(101)-oriented CuAu-I-type MnPd surface, MnPd termination above MnPd by r²SCAN → scalar surface stress ½ Tr f (positive if tensile) 1.3 N/m
(011)-oriented Ag2BaS4V surface (I222), half a layer of Ba termination above S by r²SCAN → scalar surface stress ½ Tr f (positive if tensile) 0.2 N/m
SiB6 (R-3m), (10-14) surface, ending in B over 2 B by r²SCAN → scalar surface stress ½ Tr f (positive if tensile) -3.9 N/m
(210)-oriented P2Zr surface (Pnma), Zr termination above 2 P by r²SCAN → scalar surface stress ½ Tr f (positive if tensile) 0.9 N/m